Computed values

Task: estimate the HSE06 result for Al4Cu2Fe (I4/mmm, tetragonal).
Answer: E_form -0.1 eV/atom

Experimentally, Mg2Ge (Fm-3m) has a formation enthalpy of -27.53 kcal/mol (298 K).
Task: estimate the MACE-MPA-0 (machine-learned potential) result for Mg2Ge (P-62m, hexagonal).
Answer: E_form -0.2 eV/atom

Task: estimate the MS1 result for BiAlO3 (C2/m, monoclinic) (remark: doubtful: it includes the strain energy of another functional's geometry).
Answer: E_form -2.1 eV/atom

Q: What does SevenNet-l3i5 (machine-learned potential) give for In2ZnPdPt2Hf3 (Amm2, orthorhombic)?
A: The E_form is -0.8 eV/atom.

Task: estimate the HSE06 result for Ni2PdPtFe6 (P4mm, tetragonal).
Answer: E_form -0.3 eV/atom

Task: estimate the rSCAN result for NbTaNaKO6 (Pmmm, orthorhombic) (remark: doubtful: it includes the strain energy of another functional's geometry).
Answer: E_form -2.8 eV/atom

Task: estimate the N12 result for La2IrRu2Ni (C2/m).
Answer: E_form -0.4 eV/atom

Q: What does r2SCAN-L give for NiPtSi (P4/nmm, tetragonal) (remark: doubtful: it includes the strain energy of another functional's geometry)?
A: The E_form is -0.6 eV/atom.

Q: What does MACE-MPA-0+D3(BJ) (machine-learned potential) give for Zr4O4Te3S (I4mm) (remark: doubtful: it relaxed to a cell whose proportions differ from the given one's by over 8%)?
A: The E_form is -2.3 eV/atom.

Task: estimate the optB86b-vdW result for Ru2BaO6 (Pbam, orthorhombic) (remark: doubtful: it includes the strain energy of another functional's geometry).
Answer: E_form -1.6 eV/atom

Task: estimate the HSE06 result for Y2RbCsSe4 (P-6m2, hexagonal).
Answer: E_form -2.0 eV/atom

Task: estimate the PBEsol result for Pt2ScSi2 (P4/nmm, tetragonal).
Answer: E_form -1.0 eV/atom

Task: estimate the LDA result for Cd2Mg2S3Se (Cm, monoclinic) (remark: doubtful: it includes the strain energy of another functional's geometry).
Answer: E_form -1.0 eV/atom

Task: estimate the HSE06 result for Hg8S6TeSe (Cm, monoclinic).
Answer: E_form -0.2 eV/atom

Task: estimate the r2SCAN+rVV10 result for NiZr2S4 (Cm, monoclinic).
Answer: E_form -1.7 eV/atom

Task: estimate the PBEsol result for In2Ag2MgSr (P-3m1, trigonal).
Answer: E_form -0.3 eV/atom

Q: What does LDA give for K2Na2OBr2 (I4/mmm)?
A: The E_form is -1.6 eV/atom.

Q: What does PET-OMAD-S+D3(BJ) (machine-learned potential) give for a sheet of TaMoReS6 (Cm) (1 layer)?
A: The E_form is -0.9 eV/atom.

Q: What does MS-B86bl give for Zr2Hf2MgN5 (Cm, monoclinic) (remark: doubtful: it includes the strain energy of another functional's geometry)?
A: The E_form is -1.6 eV/atom.

Q: What does r2SCAN-L give for BaCo2Si2 (I4/mmm) (remark: doubtful: it includes the strain energy of another functional's geometry)?
A: The E_form is -0.5 eV/atom.

Task: estimate the HSE06 result for AuCoBaP (P4/nmm, tetragonal) (remark: doubtful: it includes the strain energy of another functional's geometry).
Answer: E_form -0.6 eV/atom

Task: estimate the mBEEF result for a 2D slab of ZrHf3S4Te4 (Pm, monoclinic) (1 layer) (remark: doubtful: it includes the strain energy of another functional's geometry).
Answer: E_form -1.3 eV/atom

Task: estimate the PET-OMat-S (machine-learned potential) result for Pd3Ag2Sn (P2/m).
Answer: E_form -0.3 eV/atom

Q: What does r2SCAN give for Pd3AgCa3Sr (Pmm2, orthorhombic)?
A: The E_form is -0.5 eV/atom.

Q: What does HSE06 give for CuYMgP2 (P3m1, trigonal)?
A: The E_form is -1.1 eV/atom.

Q: What does SevenNet-l3i5 (machine-learned potential) give for NbTaGd2O8 (P2, monoclinic)?
A: The E_form is -3.1 eV/atom.

Task: estimate the PBEsol result for Mg2Pt3Pd8 (P-1).
Answer: E_form -0.3 eV/atom

Q: What does MACE-MPA-0 (machine-learned potential) give for a 2D slab of TaHf3Se4Te4 (Cm, monoclinic) (1 layer) (remark: doubtful: it includes the strain energy of another functional's geometry)?
A: The E_form is -1.0 eV/atom.

Task: estimate the HSE06 result for Al4NiPt3 (P4/mmm, tetragonal).
Answer: E_form -1.0 eV/atom

Task: estimate the PBEsol result for Ca2LaYGa4Si3Ge (Cm).
Answer: E_form -0.6 eV/atom

Task: estimate the r2SCAN result for BaFeRhAs2 (I-4m2).
Answer: E_form -0.7 eV/atom

Q: What does r2SCAN give for Al4Co5Ta (P4/mmm, tetragonal)?
A: The E_form is -0.5 eV/atom.